| crystal | case | functional | remark | result |
|---|---|---|---|---|
| amorphous InGaZnO4 of low density (5.53 g/cm³) | Ga atom (bonded to 4 O; 2.60 Å from the defect) at interstitial H (charge -1; as H on metal; nearest metals Ga at 1.5 Å, Ga at 2.5 Å, Ga at 2.6 Å, Zn at 3.2 Å and Ga at 3.4 Å) | LAK on r2SCAN geometries | such values missed their lab check; a learned potential made the glass; usually not the lowest form at this charge; includes a lasting rearrangement of the glass | C_Q (e²qQ/h) of ⁷¹Ga -9.7 MHz |
| atomic N adsorbed on α-quartz SiO2(0001) with 9.7 geminal silanols per nm² | coverage 0.70 per nm², reacted: NOH (with OH from the surface, on Si) | r2SCAN+rVV10 | this method missed its lab check; other products may be lower | reactive adsorption energy from the gas (negative if exothermic) -0.91 eV |